* CuHgF5 (space group C2/m), Ag substituting for Hg, 1 in 4: hybrid DFT (HSE06) theoretical max. energy gap near E_F 2.199 eV, theoretical gap between the highest occupied and lowest unoccupied levels 2.199 eV, cell spin magnetic moment 1 μB, maximum local spin moment 1.287 μB